Simulation summary

Li3As (Fm-3m) by r²SCANh -> ΔEf -0.81 eV per atom [lab value: Li3As (P63/mmc): formation enthalpy = -340 kJ/mol]
La3Bi5O8Te4 (Cm) by HSE06 -> calculated bandgap energy 1.66 eV
BaLu2ZnO5 (Immm, no. 71) by r²SCAN -> ΔEf -3.11 eV per atom
Na2CuP (Cmcm, no. 63) by HSEsol -> magnetic moment 0.00 Bohr magnetons per atom